Calculated properties

Calculations on Zn3S2Se in No. 156 ((11-20) biaxial strain, ε = +1.2%) with PBE (remark: doubtful) yield an average electronic part of the relative permittivity of 6.431 and an orientationally averaged refractive index in the long-wavelength limit of 2.536.
Calculations on silver chloride in No. 186 with PBE+D3(BJ) (remark: doubtful) yield an average electronic part of the relative permittivity of 4.010 and an orientationally averaged refractive index in the long-wavelength limit of 2.003. In experiments on AgCl (Fm-3m), the refractive index is 2 (rounded). In experiments on AgCl (phase not stated), the electronic permittivity is 4 (from n squared).